{"formula": "amorphous InGaZnO4", "case": "Ga atom (bonded to 5 O and 1 H; to 5 O without the defect; 1.90 Å from the defect) at an O vacancy holding one H (charge -1; as H on metal; the missing O was bonded to 1 In, 1 Ga and 1 Zn; nearest metals In at 1.6 Å, Ga at 1.7 Å, Zn at 2.5 Å, Zn at 2.7 Å and Ga at 3.7 Å)", "xc": "HSE06 on r²SCAN geometries", "remark": "such values missed their lab check; a learned potential made the glass; metals trap two of the electrons, and in HSE06 such forms are almost never as stable as charge +1", "NQCC C_Q for Ga-71 [MHz]": -12.3}